Simulation summary

## titanium nickel carbide Ti₄NiC₂ (Cmcm)
r²SCAN results
distance between the nearest titanium and carbon atoms: 2.11 Å
distance between the nearest titanium and nickel atoms: 2.38 Å

## strontium rhodium indium germanide Sr₂Rh₄InGe₃ (P-4m2)
r²SCAN results
distance between the nearest rhodium and germanium atoms: 2.49 Å
distance between the nearest rhodium and indium atoms: 2.62 Å
distance between the nearest strontium and rhodium atoms: 3.27 Å

## Sn₆Te₅S (C2/m)
r2SCAN+rVV10 results
distance between the nearest tin and sulfur atoms: 2.97 Å
distance between the nearest tin and tellurium atoms: 3.11 Å

## niobium germanide Nb₂Ge (Pnma)
r²SCAN results
distance between the nearest niobium and germanium atoms: 2.60 Å

## Ti3CO (C2/c)
r²SCAN results
distance between the nearest titanium and carbon atoms: 2.07 Å
distance between the nearest titanium and oxygen atoms: 2.07 Å

## LaIrAl (Pnma)
r²SCAN results
distance between the nearest iridium and aluminum atoms: 2.52 Å
distance between the nearest lanthanum and iridium atoms: 2.95 Å

## Pt2CuGe (P4/mmm)
r²SCAN results
distance between the nearest platinum and copper atoms: 2.69 Å
distance between the nearest platinum and germanium atoms: 2.69 Å

## lanthanum silver gold carbide La₆Ag₂AuC (P2₁/c)
r²SCAN results
distance between the nearest lanthanum and carbon atoms: 2.60 Å
distance between the nearest lanthanum and gold atoms: 3.02 Å
distance between the nearest lanthanum and silver atoms: 3.18 Å

## GeICl (Pnma)
r2SCAN+rVV10 results
distance between the nearest germanium and chlorine atoms: 2.33 Å
distance between the nearest germanium and iodine atoms: 2.85 Å

## Ag10Si4O13 (P-1)
r²SCAN results
distance between the nearest silicon and oxygen atoms: 1.60 Å
distance between the nearest silver and oxygen atoms: 2.16 Å

## CdSbO₂Cl (P2₁/m)
r²SCAN results
distance between the nearest antimony and oxygen atoms: 1.99 Å
distance between the nearest cadmium and oxygen atoms: 2.28 Å
distance between the nearest cadmium and chlorine atoms: 2.58 Å

## Mg₆HgCd₂ intermetallic (P-62m)
r²SCAN results
distance between the nearest magnesium and mercury atoms: 2.87 Å
distance between the nearest magnesium and cadmium atoms: 2.94 Å

## lithium lanthanum rhodium oxide LiLa₄RhO₈ (Cmmm)
r²SCAN results
distance between the nearest rhodium and oxygen atoms: 1.97 Å
distance between the nearest lithium and oxygen atoms: 2.08 Å
distance between the nearest lanthanum and oxygen atoms: 2.38 Å

## sodium europium boride NaEuB₁₂ (Fm-3m)
r²SCAN results
nearest-neighbour B–B distance: 1.66 Å
distance between the nearest europium and boron atoms: 3.05 Å
distance between the nearest sodium and boron atoms: 3.05 Å

## rubidium platinum neptunium oxide Rb₂PtNpO₆ (I4/mmm)
r²SCAN results
distance between the nearest neptunium and oxygen atoms: 1.84 Å
distance between the nearest platinum and oxygen atoms: 1.92 Å
distance between the nearest rubidium and oxygen atoms: 2.96 Å

## Mg₆PdZn₅ intermetallic (P2/m)
r²SCAN results
distance between the nearest magnesium and palladium atoms: 2.75 Å
distance between the nearest magnesium and zinc atoms: 2.75 Å

## copper neptunium ruthenium oxide Cu₂NpRuO₈ (Cmmm)
r2SCAN+U results
distance between the nearest ruthenium and oxygen atoms: 1.78 Å
distance between the nearest copper and oxygen atoms: 1.90 Å
distance between the nearest neptunium and oxygen atoms: 1.91 Å

## ScHf3Sn2C2 (P3m1)
r²SCAN results
distance between the nearest hafnium and carbon atoms: 2.26 Å
distance between the nearest scandium and carbon atoms: 2.30 Å
distance between the nearest hafnium and tin atoms: 3.07 Å

## Rb₂CsGe₂I₇ (C2/m)
r2SCAN+rVV10 results
distance between the nearest germanium and iodine atoms: 2.81 Å
distance between the nearest rubidium and iodine atoms: 3.61 Å
distance between the nearest cesium and iodine atoms: 4.13 Å

## Mg₅ZnGa intermetallic (P4/mmm)
r²SCAN results
distance between the nearest magnesium and zinc atoms: 2.74 Å
distance between the nearest magnesium and gallium atoms: 3.06 Å
nearest-neighbour Mg–Mg distance: 3.06 Å

## IrPt intermetallic (P4/nmm)
r²SCAN results
nearest-neighbour Ir–Ir distance: 2.65 Å
nearest-neighbour Pt–Pt distance: 2.74 Å

## LiYbPd₂Sn₄ intermetallic (Amm2)
r²SCAN results
distance between the nearest palladium and tin atoms: 2.74 Å
distance between the nearest lithium and palladium atoms: 2.84 Å
distance between the nearest ytterbium and palladium atoms: 2.98 Å

## Y₄SiSe₃ (Pm-3m)
r²SCAN results
distance between the nearest yttrium and selenium atoms: 2.89 Å
distance between the nearest yttrium and silicon atoms: 2.89 Å

## magnesium zinc iron oxide MgZn₂Fe₃O₈ (R-3m)
r2SCAN+U results
distance between the nearest zinc and oxygen atoms: 1.96 Å
distance between the nearest iron and oxygen atoms: 1.99 Å
distance between the nearest magnesium and oxygen atoms: 2.06 Å

## Ta3WSeS7 (R3m)
r2SCAN+rVV10 results
distance between the nearest tungsten and sulfur atoms: 2.43 Å
distance between the nearest tantalum and sulfur atoms: 2.46 Å
distance between the nearest tungsten and selenium atoms: 2.54 Å

## BPBr₆ (Pnma)
r2SCAN+rVV10 results
distance between the nearest boron and bromine atoms: 1.99 Å
distance between the nearest boron and phosphorus atoms: 1.99 Å
distance between the nearest phosphorus and bromine atoms: 2.17 Å

## AlKP₂O₇ (P2₁/c)
r²SCAN results
distance between the nearest phosphorus and oxygen atoms: 1.49 Å
distance between the nearest aluminum and oxygen atoms: 1.85 Å
distance between the nearest potassium and oxygen atoms: 2.75 Å

## barium cerium sulfide BaCe₄S₈ (C2/m)
r2SCAN+rVV10 results
distance between the nearest cerium and sulfur atoms: 2.72 Å
distance between the nearest barium and sulfur atoms: 3.17 Å

## lanthanum yttrium telluride LaY₆Te₈ (Fm-3m)
r2SCAN+rVV10 results
distance between the nearest yttrium and tellurium atoms: 3.07 Å
distance between the nearest lanthanum and tellurium atoms: 3.23 Å

## barium rhodium arsenide BaRh₂As₂ (C2/c)
r²SCAN results
distance between the nearest rhodium and arsenic atoms: 2.38 Å
distance between the nearest barium and arsenic atoms: 3.35 Å

## magnesium palladium oxide MgPdO₃ (R3c)
r²SCAN results
distance between the nearest magnesium and oxygen atoms: 2.01 Å
distance between the nearest palladium and oxygen atoms: 2.01 Å

## lithium barium aluminum oxide LiBa₂AlO₄ (P2₁/m)
r²SCAN results
distance between the nearest aluminum and oxygen atoms: 1.77 Å
distance between the nearest lithium and oxygen atoms: 1.83 Å
distance between the nearest barium and oxygen atoms: 2.70 Å